Calculated properties

Compound & Space group & Case & Functional & Remark & Result \\
\hline
monoclinic zirconia & - & Ir$_{\mathrm{Zr}}$, charge +1, spin 1, about C1 symmetry, nucleus: O with 1 Ir at 1.85 Å and 2 Zr at 2.18 to 2.27 Å, 1.85 Å from the atom with the most spin & DD-PBE0 on HSE06 geometries & the ground state is unsure & ¹⁷O isotropic hyperfine coupling constant -11.5 MHz; ¹⁷O anisotropic hfi parameter (A∥ − a)/2 13.0 MHz; e²qQ/h for ¹⁷O -4.29 MHz; site spin magnetisation (Voronoi-cell integration) 0.305 electrons \\
gaseous borazine & - & - & binary-encounter-Bethe (BEB) theory on G0W0 levels//ωB97X-D3(BJ) & this method missed its lab check & maximum of the total ionization cross section σ$_{ion}$(E) for electron collisions 13.2 Å² \\
beta-silicon nitride & - & (O$_{\mathrm{N}}$–O$_{\mathrm{i}}$) defect complex, N site in a shell of 3 Si, mean radius 1.73 Å, charge states 0 and -1 with net moments of 1 μB and 0 μB respectively & DD-r²SCAN & such values missed their lab check & vertical emission energy for recombination of a conduction band electron with the defect in charge state 0 3.62 eV; E$_{opt}$ (vertical), hole photoionization to the valence band from charge 0 3.33 eV \\
self-standing graphene sheet & - & one impact of a neutral 25 eV F atom, incident along the normal, aimed at a point 0.1 Å from the highest C atom, on a line that passes 0.10 Å from C at the top and 1.36 Å from C at the top, slab at 0 K, at the moment of the greatest force on the projectile & PBEsol on r²SCAN geometries & not checked against measurements; one trajectory, not a mean & E$_{pot}$ − E$_{pot}$(slab at rest, projectile at ∞) 13.41 eV \\
IGZO & P2/m & (Hf$_{\mathrm{In}}$–O$_{\mathrm{i}}$) defect complex, ordered cation arrangement, at the In site with 6 O nearest neighbours, mean distance 2.19 Å, net magnetization 0 μB in charge state +1 and 1 μB in charge state 0, metastable structure in charge state +1 & r²SCAN & a lower electronic state was found; one charge is never the lowest (negative U); such barriers missed their lab check, and real ones can be far lower & classical h⁺ capture barrier (CCD curve crossing, q$_{initial}$ = 0) 0.14 eV \\
Si–Ge oxidation by Cl$_2$(aq) in SiGe modeled as the SiH$_2$(GeH$_3$)-GeH$_3$ cluster & - & 3 additional explicit water molecules, 1 M etchant, single-step oxidation & ωB97M-V/C-PCM//B3LYP-D4 & this method missed its lab check; the change with temperature is unreliable; ωB97M-V's barriers for Ge and SiGe are far above those from measured etch rates & log10 of the Eyring rate constant per bond (s⁻¹) at 80 °C and 1 M etchant -8.0 \\
the gas-phase protolysis RuOF4 + H2O2 → RuO(OOH)F3 + HF & - & - & r²SCAN-D4//ωB97X-D3(BJ) & the same calculation in ωB97M-V missed its lab check on activation energies & ΔH‡ (298 K, singlet path, vs. separated reactants) -26.6 kJ mol⁻¹ \\
bare amorphous Al2O3 & - & ligand transfer O* + SF4 → O-SF3* + F*, which hands F to a top Al atom (originally bonded to 3 O), 1.11 nm² cell & RPBE//r²SCAN+rVV10 & not checked against measurements; one patch of a glass that a learned potential made & reaction energy ΔE$_r$ from the isolated reactants to the product -1.50 eV \\
In$_2$O$_3$:Re (Ia-3, [Re] = 9.5×10²⁰ cm⁻³, 3.12% of In sites) & - & r2SCAN cell dimensions of the dopant-free crystal, periodic neutral dopants on 6-coordinate sites with O ligands, local point group -3, spin-orbit effects excluded & r²SCAN & not checked against measurements & folding-corrected band slope dE/dk at the Fermi surface relative to the undoped band's 0.96; unfolded spectral weight at the Fermi level 96 %; Re character of the band at the Fermi surface 2.4 %; fraction of the band on the replaced host atom prior to doping, at the Fermi surface 1.8 % \\
initially bare 4H-SiC(11-20), after adsorbing 7.5 O per nm² & - & 1.07 nm² cell & r²SCAN+rVV10 & a rebuilt layer, which a real surface needn't reach & mean net atomic charge (Bader) before modification, surface Si that gains 1 added O neighbours 2.84 e; q_Si from Bader analysis, averaged over surface Si with 1 bonded added O, after modification 2.76 e; avg. Si-C back bond length, surface before modification, intact bonds, surface Si with 1 added O 1.876 Å; final mean length of surviving Si–C back bonds at surface Si coordinated by 1 added O 1.865 Å \\
silicon-doped BAs (F-43m) with a dopant concentration of 5.7×10²⁰ atoms/cm³ (1.56% of the boron replaced) & - & regularly spaced neutral dopants, constrained to the pristine r2SCAN cell, no SO coupling & LAK on r²SCAN geometries & not checked against measurements & folding-corrected band slope dE/dk at the Fermi surface relative to the undoped band's 0.98; unfolded spectral weight at the Fermi level 94 %; Si character of the band at the Fermi surface 3.3 %; fraction of the band on the replaced host atom prior to doping, at the Fermi surface 0.7 % \\
added chlorine atom in amorphous Ru$_{70}$Ta$_{30}$ & - & average over simulation cells & r²SCAN & not checked against measurements; a most stable site has a host atom moved to another place, and a lower one may have been missed; a learned potential made the glass & zero-point correction to the solution energy at the most stable site from Cl$_2$ gas 0.03 eV \\